Simulation summary

[r²SCAN] AgAu2Sb (P4/mmm) (remark: doubtful): mean Fermi speed = 7.503 10⁵ m/s